Simulation summary

PBEsol ΔSCF on r2SCAN+rVV10 geometries run on bare RuAl(110) surface, O atom (bonded to H and C, and to Ru of the surface) of intact adsorbed phenol, areal coverage of 1.00 per square nanometer (remark: not checked against measurements) finished: core-level O 1s binding-energy shift (relative to O bonded to H and C in gaseous phenol, after adding the adsorbate-free surface's work function) = -1.12 eV
r2SCAN ΔSCF on HSE06 geometries run on GeO2-on-germanium system with (001) substrate orientation, O atom (bonded to 1 H at 1.00 Å and 2 Ge at 1.85 to 1.93 Å; bonded to the added H; 1.7 Å into the amorphous GeO2 from the interface) at interstitial H (charge +1; 1.7 Å into the amorphous GeO2 from the interface) in a stack (remark: atoms' shifts narrowly missed their lab check; one small model of the interface) finished: oxygen 1s binding energy minus its average over the interior of the amorphous GeO2 lacking the defect = 1.95 eV